Computed values

Ge2Si (P-62m) by HSE06 => formation energy 0.03 eV per atom